According to r2SCAN, N2Y3 (R-3m) has an enthalpy of formation of -1.5 eV/atom.